r2SCAN meta-GGA predicts that Ga3NPSb (space group Imm2) has a volume of 19.3 Å³/atom.